Formula & Space group & Case & Method & Average nearest-neighbor distance [angstrom] & z_max − z_min of the slab's atomic positions [angstrom] & Shortest interatomic distance [angstrom] \\
\hline
Y3Co2Sn3(010) surface & #12 & 8.6 Å film & r²SCAN & 2.680 & 6.929 & 2.430 \\